Simulation summary

AgZn2Fe (P4/mmm)
functional: PBEsol+SOC
density of states within about 0.2 eV of the Fermi level: 0.451 states/eV per atom
largest spin moment on one atom: 2.106 μB
largest orbital moment on one atom, in size: 0.062 μB

Cs2FeSe2O6 (R-3m)
functional: r2SCAN
lowest optical phonon at the zone centre (negative if imaginary): -590.8 cm⁻¹